Simulation summary

| Crystal | System | Functional | Remark | Result |
|---|---|---|---|---|
| a-SiO₂ (4.1 OH/nm²) | reaction O-[C3H9Si]* + MoO2Cl2 → O-MoOCl2(O[C3H9Si])* at a full inhibitor layer of hexamethyldisilazane (bound by SiMe3(NHSiMe3) + H* → SiC3H9* + SiC3H11N; 2.8 per nm²), 1.45 nm² cell, gas at 10 Pa | transition-state theory on ωB97M-V//r2SCAN+rVV10 | not checked against measurements; one patch of a glass that a learned potential made; the product can fall back, so it assumes a further step that takes 1 s; the slab has a lower form; with estimated vibrations | log10(net TOF / s⁻¹) at 250 °C, without competing reactions -11.4; log10(net TOF / s⁻¹) at 400 °C, without competing reactions -11.8; log10(net TOF / s⁻¹) at 550 °C, without competing reactions -12.2 |
| CoSi₂(111) (bare, Si-Co-Si termination) | N atom (bonded to O and Co, and to Si and Co of the surface) of intact adsorbed Co(CO)3(NO), coverage 0.91 per nm² | r2SCAN+rVV10 | at best metastable, as a reacted form is lower | bond length d(N-O) 1.44 Å; bond length d(N-Co) 1.92 Å; N–Si bond length to the surface 1.87 Å; N–Co bond length to the surface 1.88 Å; perpendicular height above the outermost heavy atom of the adsorbate-free substrate 1.1 Å |
| Te_S point defect in suspended monolayer 1T-HfS₂ | - | r2SCAN+rVV10 + SOC | depends on the cell's size; one charge is never the lowest in HSE06 (negative U); such values missed their lab check | (1+/0) donor level above the valence band -0.04 eV; (1+/0) donor level below the conduction band 1.60 eV; charge-state transition energy E(+1/0) on the absolute vacuum scale -6.68 eV |
| hexagonal gallium nitride | nitrogen–gallium divacancy (V_N–V_Ga), charge +3, spin 3/2, about Cs symmetry, nucleus: Ga with 4 N at 1.94 to 1.95 Å, 3.51 Å from the atom with the most spin, mean of 2 alike | HSE06 hybrid DFT | a state with opposed spins is lower; the ground state is unsure | atomic spin population (Voronoi partitioning) -0.002 electrons; spin-up minus spin-down s occupation in the atom's PAW sphere -0.001 electrons; l = 1 component of the spin population in the atom's PAW sphere -0.001 electrons |
| Br–Lu pair (neutral atoms, isolated) | lowest electronic state found, head-on collision, by centre-of-mass energy | scalar-relativistic ωB97M-V | not checked against measurements | turning-point distance for a collision energy of 1000 eV 0.673 Å; turning-point distance for a collision energy of 3000 eV 0.4968 Å |
| the reaction MoOI* → MoO* + I* on Si-terminated hexagonal MoSi2(10-11) | - | r2SCAN+rVV10//rev-vdW-DF2 | the same calculation in rev-vdW-DF2 missed its lab check | barrier height from the adsorbed reactant to the transition state 0.83 eV |
| B substituting for one Ru atom at a depth of 3.0 Å in Ru(10-10) | - | rev-vdW-DF2 | - | B height above the topmost atoms of the clean surface -3.41 Å; B offset from the lattice site 0.73 Å; distance between B and the closest Ru atom 2.16 Å; Bader charge of the boron atom -0.04 e; maximum relaxation distance of any host atom 0.09 Å |
| HfO₂ in the tetragonal P42/nmc phase | clamped to the polar phase's (101) plane at -1% biaxial strain, in its own lowest orientation | r2SCAN meta-GGA | not checked against measurements | ε∞ (mean) 4.74 |
| a-In–Ga–Zn–O with cation ratio In:Ga:Zn = 1:4:1 | 11 O atoms (those within 4 Å of the defect) at an O vacancy (charge +2; the missing O was bonded to 3 Ga; nearest metals Ga at 1.8 Å, Ga at 2.1 Å, Ga at 2.3 Å, In at 2.8 Å and Ga at 3.3 Å) | r2SCAN meta-GGA | not checked against measurements; a learned potential made the glass; includes a lasting rearrangement of the glass; without the cell's charged background, about 0.2 eV higher per unit of positive charge | average initial-state O 1s BE shift vs. the same atoms in the defect-free cell 0.34 eV |
| prereaction complex for the insertion Al(CH₃)₂Cl(g) + SiF₂(g) → Al(SiClF₂)(CH₃)₂(g) | singlet | ωB97M-V//ωB97X-D3(BJ) | not checked against measurements | H − H(separated reactants) at 298 K -78.3 kJ/mol |
| the gas-phase dissociative ionization e⁻ + Ir(CO)3(NO) → Ir(CO)2(NO)⁺ + CO + 2 e⁻ | - | ωB97M-V//ωB97X-D3(BJ) | not checked against measurements; far from the other functionals | thermodynamic energy threshold E_thr at 0 K 9.61 eV |
| gas-phase reaction TeMeEt → TeMe + Et | - | ωB97M-V//PBE0-D3(BJ) in PySCF | spin-orbit coupling is treated only roughly | bond strength as the dissociation enthalpy at T = 298 K 206.2 kJ/mol |